LAK predicts that D019 YAl₃ (P6₃/mmc, No. 194) (remark: not checked against measurements) has a Fermi surface area summed over both spins of 17.2 Å⁻², a mean Fermi velocity of 7.31 ×10⁵ m/s and a density of states at the Fermi level of 0.313 states/(eV atom).
ωB97M-V//ωB97X-D3(BJ) predicts that the gas-phase dissociative ionization e⁻ + MoMeCl4 → MoCl4⁺ + CH3 + 2 e⁻ (remark: not checked against measurements) has a thermochemical threshold energy at 0 K of 9.89 eV.
r²SCAN-D4/SMD//B3LYP-D4 predicts that the aqueous cleavage of the Si-N bond of Si(NH2)2(OH)-NHSiH3 (a cluster model of silicon nitride) by F⁻ with NH4⁺ (3 further explicit waters, etchant at 1 mol/L, its parts already together, associative path) (remark: this method missed its lab check) has a Gibbs energy of the fourth intermediate relative to the separated reactants (adduct, 25 °C) of 10.5 kJ/mol, a Gibbs energy of the fifth transition state relative to the separated reactants (Si-N breaks, 25 °C) of 19.2 kJ/mol and a Gibbs energy of the product complex relative to the separated reactants (25 °C) of -38.9 kJ/mol.
DFT-HSE06 predicts that F-doped amorphous In-Ga-O (one F_O, In:Ga = 1:5) (O site, pre-defect bonds to Ga of 1.85/1.85/1.89 Å, E_F = E_C, vs. ½F₂ and ½O₂) (remark: a learned potential made the glass; not checked against measurements; one site in one model) has a formation energy (charge +1) of 0.14 eV.
r²SCAN on r²SCAN+rVV10 geometries predicts that the adsorbed product of the step RuCp2 → C10H9Ru* + H* (RuCp2 dissociates at a C-H bond of a ring) on bare Pt(111) (coverage 0.94 per nm²) (remark: the program warned about the relaxation's electronic state; the product may have lower forms) has a work function with the adsorbate of 3.61 eV.
DFT-r2SCAN predicts that Mn solute at the Σ5(210)[001] STGB in bcc Mo (substituted for Mo where the boundary is most open, one solute atom per 0.89 nm² of grain boundary) (remark: this method missed its lab check) has a segregation energy from a substitutional site in bulk Mo (negative if bound) of -0.19 eV.
rev-vdW-DF2 predicts that the reaction AlH(N(CH3)2)* → Al(N(CH3)2)* + H* on Al-terminated Al3Ti(110) has a Al-H distance in the transition state (breaking bond) of 2.33 Å, a magnitude of the transition state's imaginary frequency (rigid slab) of 253 cm-1, a net Bader charge on the adsorbate in the transition state of -1.41 e and a zero-point correction to the forward barrier of -0.04 eV.
transition-state theory on HSE06-D3(BJ)//r²SCAN+rVV10 predicts that WCl5 adsorbed on a full inhibitor layer of (dimethylamino)trimethylsilane (bound by SiMe3(NMe2) + H* → SiC3H9* + C2H7N; 2.8 per nm²) on amorphous SiO₂ film surface with an areal OH density of 4.1/nm² (at a gas pressure of 10 Pa, in a 1.45 nm² simulation cell) (remark: not checked against measurements; one patch of a glass that a learned potential made; the slab has a lower form; with estimated vibrations) has a log10 of the equilibrium fractional coverage by the intact molecule, ignoring reactions (400 °C) of -8.4.
r²SCAN+rVV10 on rescaled rev-vdW-DF2 geometries predicts that atomic B on the Ru(0001) surface (1.7 B atoms/nm², most stable site) (remark: the same calculation in rev-vdW-DF2 missed its lab check on pure metals) has an adsorption energy (B taken from gaseous BH3 minus 3/2 H2, negative if exothermic) of -1.15 eV.
ωB97M-V/SMD//B3LYP-D4 predicts that H₃PO₄ attack on a GeF₃-OGe(OH)₃ cluster representing GeO₂ with Ge–O bond rupture in aqueous medium (3 extra explicit H2O, [etchant] = 1 M, associative pathway) (remark: this method missed its lab check) has a Gibbs energy of the fourth transition state relative to the separated reactants (Ge-O breaks, 25 °C) of -10.5 kJ/mol and a Gibbs energy of the product complex relative to the separated reactants (25 °C) of -53.4 kJ/mol.
r²SCAN+rVV10 predicts that a free-standing (001) film of 6 cation layers cut from monoclinic (P21/c) Hf0.5Zr0.5O2 (Hf and Zr in alternate planes, with 1 H2O taken up on each face per 27 Å² cell) (remark: not checked against measurements; sensitive to the arrangement of H) has a mean cation Bader charge in cation layer 1 (counted from the face with the higher vacuum level) of 2.64 e, a mean cation Bader charge in cation layer 2 (counted from the face with the higher vacuum level) of 2.66 e, a mean cation Bader charge in cation layer 3 (counted from the face with the higher vacuum level) of 2.66 e, a mean cation Bader charge in cation layer 4 (counted from the face with the higher vacuum level) of 2.66 e, a mean cation Bader charge in cation layer 5 (counted from the face with the higher vacuum level) of 2.66 e and a mean cation Bader charge in cation layer 6 (counted from the face with the higher vacuum level) of 2.64 e.
r²SCAN-D4/SMD//B3LYP-D4 with no outer waters and a literature proton hydration energy predicts that the formation of [OsO₄(OH)]⁻ from [OsO₄] and H₂O in aqueous solution with release of H⁺ (remark: the same calculation in ωB97M-V/SMD missed its lab check; the method's mean absolute error on like measurements is 4.0 log units) has a pKa at 25 °C of 15.9.
G0W0@r²SCAN + r²SCAN relaxation energies gives the Taᵢ defect in 3C-SiC (remark: a lower state may be missing; spin-orbit coupling matters here, and is left out; less sure for a partly filled d or f shell; an unsure finite-size correction; a charge may not be stable; not converged with the cell's size; not checked against measurements) a transition level above valence band (+5/+4) of 0.32 eV and a transition level above valence band (+4/+3) of 0.45 eV.
PBEsol + Landauer transport predicts that P substituting for Al at the Σ3 (112)[1-10] symmetric tilt grain boundary in CsCl-type NiAl (1.24 solute atoms/nm²) (remark: the same calculation in r2SCAN missed its lab check on pure metals' clean boundaries; may not be converged) has a specific resistance added to the clean boundary's of 0.071 fΩ m², a specific resistance of 0.352 fΩ m², a mean electron reflection probability of 27.0 % and a Landauer conductance per area of 0.7674 ×10¹⁵ S/m².
r²SCAN+rVV10 + SOC predicts that substitutional defect (CO)_N in an unsupported h-BN monolayer (remark: the conduction band edge is a weakly bound state; such values missed their lab check) has a transition level below conduction band (+1/0) of 5.47 eV and a transition level below conduction band (0/-1) of 2.47 eV.
HSE06 on r²SCAN geometries predicts that an In atom (bonded to 5 O; 2.72 Å from the defect) at interstitial H (charge +1; as a hydroxyl; nearest metals In at 2.7 Å, In at 2.8 Å, Zn at 2.9 Å, In at 3.2 Å and In at 3.6 Å) in amorphous InGaZnO4 of low density (4.75 g/cm³) (remark: such values missed their lab check, which had only other elements; a learned potential made the glass; includes a lasting rearrangement of the glass; the sign means little, as η is near 1) has a quadrupole coupling C_Q of ¹¹⁵In of 227 MHz.
B2GP-PLYP-D3(BJ)//ωB97X-D3(BJ) predicts that the gas-phase dissociative ionization e⁻ + SiCl4 → SiCl3⁺ + Cl + 2 e⁻ (remark: not checked against measurements) has a thermochemical threshold energy at 0 K of 12.43 eV.
r²SCAN+rVV10 gives Zn_5 on clean α-Al₂O₃(0001) (most favorable stacked or standing-up configuration) a shortest Zn-Zn distance within the cluster of 2.47 Å, a shortest distance to a surface O atom of 2.07 Å, a net Bader charge on the cluster of 0.24 e, a net Hirshfeld spin moment on the cluster of 0.0 μB and an adhesion energy against the free cluster frozen in this shape (positive if bound) of 3.89 eV.
r²SCAN ΔSCF on r²SCAN+rVV10 geometries predicts that a P atom (bonded to 3 H, and to Rh of the surface) of intact adsorbed PH3 on pristine rhodium (111) substrate (θ = 1.01 nm⁻²) (remark: not checked against measurements; at best metastable, as a reacted form is lower) has a core-level P 2p3/2 binding-energy shift (relative to P bonded to 3 H in gaseous PH3, after adding the adsorbate-free surface's work function) of -1.18 eV, an initial-state part of the P 2p3/2 shift (relative to P bonded to 3 H in gaseous PH3, after adding the adsorbate-free surface's work function) of 2.03 eV and a final-state (screening) part of the P 2p3/2 shift (relative to P bonded to 3 H in gaseous PH3, after adding the adsorbate-free surface's work function) of -3.21 eV.
scalar-relativistic Hartree-Fock predicts that an isolated neutral Cl–Cl atom pair (lowest state found, referenced to the free atoms) (remark: not checked against measurements) has an interaction energy (1.6 Å apart) of 2.343 eV, an interaction energy (1.8 Å apart) of -0.328 eV and an interaction energy (2 Å apart) of -0.808 eV.
r²SCAN-D4//ωB97X-D3(BJ) predicts that the Br⁻ + SeBr₂⁺ ion-pair channel of gas-phase SeBr₃ under electron impact (remark: not checked against measurements) has a thermochemical threshold energy at 0 K of 6.53 eV.
ωB97M-V/SMD//B3LYP-D4 predicts that the second transition state in the aqueous cleavage of the Hf-O bond of Hf(OH)3-OAl(OH)2(H2O) (a cluster model of doped or mixed HfO2) by HF (3 further explicit waters, etchant at 1 mol/L, a path on which the metal first binds the new group; at this point: Hf-O breaks) has a Hf-O Wiberg bond order (bond to the leaving group) of 0.10, an intrinsic atomic orbital charge on the central Hf of 1.80 e and an intrinsic atomic orbital charge on the leaving O of -0.91 e.
DFT-r2SCAN predicts that an O atom (bonded to 1 In and 3 Ga; 3.90 Å from the defect) at an O vacancy (charge 0; the missing O was bonded to 3 In and 1 Ga; nearest metals In at 1.7 Å, In at 2.0 Å, Ga at 2.2 Å, In at 2.7 Å and Ga at 3.3 Å) in amorphous In-Ga oxide (In:Ga = 2:1) (remark: not checked against measurements; a learned potential made the glass; includes a lasting rearrangement of the glass; with the core hole its sign may differ) has an initial-state O 1s binding-energy shift (relative to its element's mean in the defect-free film) of 0.88 eV and an initial-state O 1s binding-energy shift (relative to the same atom without the defect) of 0.41 eV.
rev-vdW-DF2 gives BN adsorbed on an aluminum-terminated γ-TiAl(110) slab (remark: this method missed its lab check) a formation energy (against BH3(g), NH3(g) and H2(g)) of -1.50 eV.
ωB97X-D3(BJ) predicts that gaseous ZrCl4(NHMe2) (name: tetrachloro(dimethylamine)zirconium) has a zero-point energy of 2.769 eV.
LAK ΔSCF on r²SCAN geometries predicts that a Hf atom (bonded to 8 O at 2.08 to 2.38 Å; 3.2 Å into the monoclinic HfO2(010) from the electrode's outer plane) in a stack of metal-insulator-metal stack of monoclinic (010) HfO₂ with (001) TiN electrodes and an additional oxygen dose of 7.5 × 10¹⁴ atoms/cm² (remark: atoms' shifts narrowly missed their lab check; one small model of the interface; the oxide's binding energies are probably too high) has a difference of the Hf 4f binding energy from that of gaseous HfF4 (the solid's counted from the Fermi level, and the gas's from the vacuum level) of -8.29 eV.
DFT-r2SCAN predicts that an O atom (bonded to 1 Ga and 2 Zn; to 1 Ga and 3 Zn without the defect; 3.91 Å from the defect) at an O vacancy (charge 0; the missing O was bonded to 2 In and 2 Zn; nearest metals In at 1.8 Å, In at 2.2 Å, Zn at 2.4 Å, Zn at 3.0 Å and Zn at 3.4 Å) in amorphous mixed oxide of indium, gallium and zinc in the atomic proportions 1:1:4 (remark: not checked against measurements; a learned potential made the glass; it may ionize in a larger cell; with the core hole its sign may differ) has an initial-state O 1s binding-energy shift (relative to its element's mean in the defect-free film) of -0.15 eV and an initial-state O 1s binding-energy shift (relative to the same atom without the defect) of -0.16 eV.
r²SCAN+rVV10 gives a bilayer of WSSe (Se-W-S from the bottom) on MoSSe (Se-Mo-S from the bottom) with its upper layer shifted 7/12 of the cell's long diagonal from AbA AcA stacking (sites lettered from the bottom, anions in capitals, strained to a common lattice, AbA BaB is at 1/3) (remark: not checked against measurements) an energy relative to AbA BaB stacking of 22.54 meV per unit cell, an interlayer spacing between the facing atomic planes of 3.305 Å and an electrostatic potential step (vacuum above minus below) of -1340.2 mV.
HSE06 on r²SCAN+rVV10 geometries gives Cr-substituted AlN in the zinc blende structure, with a Cr cation site fraction of 16.7% (zero external stress, random alloy modelled by one Al₄₀Cr₈N₄₈ SQS) (remark: not checked against measurements) a highest filled level relative to the wurtzite phase's (aligned at the anions) of 0.45 eV and a lowest empty level relative to the wurtzite phase's (aligned at the anions) of -0.05 eV.
DFT-r2SCAN predicts that the S_O defect in baddeleyite-type HfO₂ (O sublattice position coordinated by 3 Hf atoms, mean separation 2.08 Å, total spin magnetization 0 μB (charge state +6), 1 μB (charge state +5), metastable state of the +6 defect) (remark: it has rearranged away from the named sites; the same atoms are lower as another defect; one charge is never the lowest (negative U); an unsure charge correction; one vibration describes it poorly; such values missed their lab check) has an effective phonon energy (charge +6, along the +6/+5 configuration coordinate) of 35 meV, a Huang Rhys factor (charge +5, from the geometry of charge +6) of 73 and an effective phonon energy (charge +5, along the +6/+5 configuration coordinate) of 35 meV.
r²SCAN+rVV10 gives one Ar atom in B-doped silica glass with B/Si = 4/15 (simulated as Si₃₀B₈O₇₂) (lowest-energy interstitial site of one cell, centre 3.02 Å from the nearest pristine host atom, shortest contact with the host Ar···O 3.20 Å, static configuration) (remark: the glass is a bond-switching model) a harmonic wavenumber of the guest with the glass held still (highest mode) of 80 cm-1, a harmonic wavenumber of the guest with the glass held still (2nd highest mode) of 60 cm-1 and a harmonic wavenumber of the guest with the glass held still (3rd highest mode) of 50 cm-1.
DFT-r2SCAN predicts that an O atom (bonded to 1 Ga and 3 Zn; 3.12 Å from the defect) at interstitial H (charge -1; as H on metal; nearest metals Zn at 1.6 Å, Zn at 1.7 Å, Zn at 2.2 Å, Zn at 2.8 Å and Zn at 3.2 Å) in amorphous Ga-Zn oxide (Ga:Zn = 1:5) (remark: not checked against measurements; a learned potential made the glass; usually not the lowest form at this charge; includes a lasting rearrangement of the glass; without the cell's charged background, about 0.2 eV higher per unit of positive charge; with the core hole its sign may differ) has an initial-state O 1s binding-energy shift (relative to its element's mean in the defect-free film) of 0.00 eV and an initial-state O 1s binding-energy shift (relative to the same atom without the defect) of -0.06 eV.